DFT (LDA) predicts that tetragonal Mg2SnGeAs4 in I-4 (remark: doubtful: it includes the strain energy of another functional's geometry) has a formation energy per atom of -0.3 eV/atom. DFT-HSE06 gives HfAuZnIn in F-43m (remark: doubtful: it includes the strain energy of another functional's geometry) a formation energy per atom of -0.2 eV/atom. rSCAN predicts that tetragonal MgScIrPt in P4mm has a formation energy per atom of -1.0 eV/atom. OFR2 predicts that orthorhombic ordered ScSi0.5Ge0.5 in Amm2 has a formation energy per atom of -0.9 eV/atom. DFT-HSE06 gives tetragonal TaMo2 in P4/nmm (remark: doubtful: it includes the strain energy of another functional's geometry) a formation energy per atom of -0.1 eV/atom. MACE-MPA-0 (machine-learned potential) predicts that orthorhombic In5N2As3 in Imm2 has a formation energy per atom of 0.0 eV/atom. rVV10 gives triclinic Al4Te3SeAt4 in P1 a formation energy per atom of -0.6 eV/atom. DFT-HSE06 gives Ta2P3 in P-6m2 (remark: doubtful: it includes the strain energy of another functional's geometry) a formation energy per atom of -0.8 eV/atom. DFT-HSE06 predicts that monoclinic Cu2NiSnO4 in P2/m has a formation energy per atom of -1.2 eV/atom. optB86b-vdW gives tetragonal CaMgAu2Sn in I-4m2 a formation energy per atom of -0.6 eV/atom. PET-OMAD-S (machine-learned potential) gives cubic InZn in Fd-3m a formation energy per atom of 0.2 eV/atom. DFT-PBEsol predicts that Cd4HgSTe4 in R3m has a formation energy per atom of -0.4 eV/atom. r²SCAN+rVV10 gives orthorhombic Y2MnV3Al4C2 in Fmmm (remark: not the ground state) a formation energy per atom of -0.4 eV/atom. DFT-PBEsol predicts that Ba3Mg2ZnCu6 in C2/m has a formation energy per atom of -0.1 eV/atom. DFT-PBEsol predicts that monoclinic Cs4HFBr2 in P2/m has a formation energy per atom of -1.6 eV/atom. DFT-r2SCAN predicts that Sc2RuNi in P4/mmm has a formation energy per atom of -0.6 eV/atom. DFT-r2SCAN gives tetragonal Cs2BaCl4 in I4/mmm a formation energy per atom of -2.5 eV/atom. DFT-PBEsol predicts that cubic NaRa2O6I in Fm-3m has a formation energy per atom of -1.9 eV/atom. DFT-PBEsol gives monoclinic Ga4SnO8 in C2/m a formation energy per atom of -1.9 eV/atom. AM05 gives monoclinic Pt2Ge2TeS in P21 (remark: doubtful: it includes the strain energy of another functional's geometry) a formation energy per atom of -0.5 eV/atom. DFT-PBEsol gives Mg5ZnO6 in P-6m2 a formation energy per atom of -2.5 eV/atom. DFT (LDA) gives trigonal SrCaCdI6 in P312 a formation energy per atom of -1.6 eV/atom. DFT-PBEsol predicts that MoNi3 in Pmmm has a formation energy per atom of 0.0 eV/atom. DFT-r2SCAN gives orthorhombic La4O4TeS in Cmmm a formation energy per atom of -3.4 eV/atom.